| formula | symmetry | method | net magnetic moment [μB/atom] |
|---|---|---|---|
| Ca6HfS8 | Fm-3m, no. 225 | HSE06 hybrid DFT | 0.0 |
| LiP5 | Pna21, no. 33 | HSE06+D3 | 0.0 |
| Fe5Ir3 | P4/mmm, no. 123 | r2SCAN meta-GGA | 2.3 |
| α-Li4Zn(PO4)2 | - | r²SCAN+U | 0.0 |
| Ti4Zn2O | Fd-3m | r2SCAN meta-GGA | 0.0 |
| Co3NiSi8 | Pm-3m | r2SCAN meta-GGA | 0.0 |
| La5RuTe4 | I4/m | HSE06 hybrid DFT | 0.1 |
| La5NiI5 | C2/m, no. 12 | HSE06 hybrid DFT | 0.0 |